| crystal | case | functional | remark | result |
|---|---|---|---|---|
| HNEtMe adsorbed on α-cristobalite SiO2(101) with 4.9 single silanols per nm² | molecularly adsorbed at 0.61 per nm² | RPBE-D3//r2SCAN+rVV10 | the same calculation in r2SCAN+rVV10 missed its lab check; at best metastable, as a reacted form is lower in r2SCAN+rVV10 | E_slab+ads − E_slab − E_ads,free -0.94 eV |
| SiH2Cl2_ads → SiH2Cl_ads + Cl_ads step on the Ru/Si-terminated surface of CsCl-type RuSi(110) | - | rev-vdW-DF2 | it probably has a faster way to split | Si-Cl bond length in the transition state (breaking bond) 2.88 angstrom; absolute value of the transition-state imaginary frequency, frozen slab 115 cm⁻¹; q_ads(TS), net Bader charge -0.36 e; zero-point vibrational energy correction to the forward reaction barrier -0.04 eV |